DFT results

SevenNet-l3i5+D3(BJ) (machine-learned potential) run on InGa3S4 in P3m1, point defect Br_S (site 3 of 4), 1 in 16 finished: ΔE_sub = -0.27 eV
PET-OMat-S (machine-learned potential) run on YAgGe in P31m, Si substituting for Ge (next to 3 Ag and 6 Y), 1 in 9 finished: ΔE_sub = 0.18 eV
MACE-MPA-0+D3(BJ) (machine-learned potential) run on CsCl-type RbI in Pm-3m, point defect Te_I, 1 in 16 finished: ΔE_sub = 2.57 eV
DFT (r2SCAN) run on diamond cubic Si in Fd-3m, point defect P_Si, 1 in 54 (remark: doubtful: it includes the strain energy of another functional's geometry) finished: ΔE_sub = 0.28 eV
SevenNet-0+D3(BJ) (machine-learned potential) run on In3PAs2 in Pmm2, point defect S_P, 1 in 4 finished: ΔE_sub = -0.64 eV
PET-OMat-S+D3(BJ) (machine-learned potential) run on CdCl2 in C2/m, Mg substituting for Cd, 1 in 12 finished: ΔE_sub = -2.35 eV
PET-OMat-S (machine-learned potential) run on Ge3N4 in I-43d, point defect Sb_Ge, 1 in 12 finished: ΔE_sub = 2.65 eV
PET-OMat-S (machine-learned potential) run on In3Al3P2Sb4 in P3m1, point defect N_P (next to 4 In), 1 in 6 finished: ΔE_sub = 1.57 eV